We ran r2SCAN+rVV10 on CaSb2F8 (C2/m) and found that its Δa/a0 in percent at a ΔV/V0 of 1% is 0.30, its percent change in lattice parameter b per 1% change in volume is 0.23 and its percent expansion of the c axis for 1% volume expansion is 0.51.